Simulation summary

1. CoMnTiSi [F-43m]: r2SCAN mean electronic permittivity 28.40
2. h-WO3 [P63/mcm]: r2SCAN mean electronic permittivity 5.04; vs expt.: WO3 (P21/c): electronic permittivity = 5 (300 K)
3. Zn3La3SbSi2O14 [P321]: r2SCAN mean electronic permittivity 3.58
4. MgAgAs-type PtErSb: r2SCAN mean electronic permittivity 18.35
5. Nb2SrO6 [P-31m]: r2SCAN mean electronic permittivity 4.13
6. HgAg2GeTe2S2 [C2]: r²SCAN+rVV10 and r²SCAN mean electronic permittivity 10.48
7. alpha-GeSe: r2SCAN mean electronic permittivity 12.70, mean static permittivity 19.0, mean polar phonon 26 meV, mean phonon 17 meV
8. Zr8Y2O19 [P-4m2]: r2SCAN mean electronic permittivity 4.94
9. YAgSnS4 [Imma]: r2SCAN mean electronic permittivity 7.58
10. ordered Hf0.5Zr0.5O2 [P-1]: r2SCAN mean electronic permittivity 4.70, mean static permittivity 18.4, mean polar phonon 82 meV, mean phonon 46 meV; vs expt.: Hf0.5Zr0.5O2 (alloy, mixed orthorhombic/tetragonal): static permittivity = 61 (298 K, 10 nm ALD film, oxygen-deficient (0.1 s ozone dose), 1 kHz, zero bias, small-signal capacitance)
11. TiS2 [R-3m]: r²SCAN+rVV10 and r²SCAN mean electronic permittivity 14.28; vs expt.: TiS2 (P-3m1): electronic permittivity = 13.7 (in the basal plane, infrared reflectivity)
12. ZnCuAgSiTe4 [I-4]: r²SCAN+rVV10 and r²SCAN mean electronic permittivity 10.72
13. alpha-P3N5 [C2/c]: r2SCAN mean electronic permittivity 3.80, mean static permittivity 7.8, mean polar phonon 103 meV, mean phonon 80 meV; vs expt.: P3N5 (amorphous): static permittivity = 4.4 (film, 298 K, plasma-deposited, independent of frequency)
14. In4GeS4 [Pa-3]: r2SCAN mean electronic permittivity 7.39
15. PtAgAsS2 [Cmc21]: r2SCAN mean electronic permittivity 15.90
16. 2H-MoS2 [P63/mmc]: r2SCAN mean electronic permittivity 11.70, mean static permittivity 11.8, mean polar phonon 50 meV, mean phonon 37 meV; vs expt.: electronic permittivity = 15.2 (2H, in the basal plane, infrared reflectivity), static permittivity = 15.4 (2H, in the basal plane, infrared reflectivity)
17. Ag4SiS4 [C2]: r2SCAN mean electronic permittivity 7.36
18. Ba(BF4)(PF6) [P-62m]: r2SCAN mean electronic permittivity 1.85
19. WBa3O6 [Fm-3m]: r2SCAN mean electronic permittivity 4.18
20. YRhTe [F-43m]: r2SCAN mean electronic permittivity 14.96
21. AgAsSe2 [R-3m]: r2SCAN mean electronic permittivity 28.18
22. SnKSb [P63mc]: r²SCAN+rVV10 and r²SCAN mean electronic permittivity 9.82
23. Ag2GeS3 [Cmc21]: r2SCAN mean electronic permittivity 7.20, mean static permittivity 10.4, mean polar phonon 29 meV, mean phonon 22 meV
24. ordered In0.75Ga0.25N [Cm]: r2SCAN mean electronic permittivity 8.22